Simulation summary

Compound & System & Theory & Remark & Result \\
\hline
an O vacancy in amorphous In-Ga-Zn oxide (In:Ga:Zn = 5:1:6) & 162-atom sample no. 3 & HSE06 & a learned potential made the glass; not checked against measurements; the highest saddle's energy is only estimated; corrected for the glass's own relaxation & minimax barrier for long-range diffusion starting at the lowest-energy site, charge state +2 1.43 eV \\
gaseous YCl3(C2H4) & name: trichloro(ethylene)yttrium & ωB97M-V//ωB97X-D3(BJ) & - & Cl 3p character of the orbital vacated on vertical ionization 100 %; RMS radius of the orbital vacated by vertical ionization 2.6 Å \\